1. (110) MgAgP surface (F-43m, No. 216), thickness t = 8.6 Å: PBEsol (remark: doubtful: the gap is so narrow that the bands may be crossed or inverted) calculated band gap 0.02 eV
2. (110) Zr2Pt2GaBi surface (I-42d, No. 122), thickness t = 8.9 Å: LDA calculated band gap 0.00 eV
3. Pt2ZnGe2, (11-20)-oriented slab, approximately 9 Å thick, indexed in the unit cell of the ordered structure: r2SCAN calculated band gap 0.00 eV
4. MnFe (P-3m1, No. 164): PBEsol calculated band gap 0.00 eV